Simulation summary

At the HSE06 ΔSCF on r2SCAN geometries level, the H_i–V_N pair in 2H-AlN (charge 0, atom: N with 4 Al at 1.89 to 1.92 Å, 3.0 Å from the defect) (remark: such values missed their lab check) shows a core-level N 1s binding-energy shift (relative to the perfect crystal) of 0.04 eV.